Simulation summary

In experiments on SiO2 (amorphous), the electron mass is 0.5 m_e (film, tunnelling effective mass, thermally grown thin oxide, Fowler-Nordheim tunnelling). We ran r2SCAN meta-GGA on β-quartz SiO₂ (+2.4% biaxial strain in the (10-10) plane, other dimensions held) and found that its m_e* is 0.52 m_e.
When 2H-Si (+1.2% biaxial strain in the (0001) plane) is calculated with r2SCAN meta-GGA, the total energy per atom referenced to zero strain is 4.264 meV per atom and the average of the two in-plane principal stresses (tension taken as positive) is 2.767 GPa.